First-principles data

According to DFT (PBEsol), the band of the rock of BH2 bonded to two Ge (one mode per cell) at the reacting site after the step BH3(g) → BH2* + H* (at the two atoms of one dimer (bare Ge and bare Ge)) on bare Si(001)-2×1 (lateral cell size 2.4 nm²) (remark: not checked against measurements; the product may have lower forms) has a surface-normal component of the infrared intensity per cell of 0.0 km/mol.
According to r²SCAN+rVV10, the band of the skeletal bend at N bonded to two C and Hf (mixed with the skeletal bend at Hf bonded to three N and O; 3 modes per cell) at the reacting site after the step Hf(NEtMe)4 → Hf(NEtMe)3* + NEtMe* on bare α-quartz SiO2(0001), closed by siloxane bridges (lateral cell size 1.4 nm²) (remark: not checked against measurements; the product may have lower forms) has a surface-normal component of the infrared intensity per cell of 12 km/mol.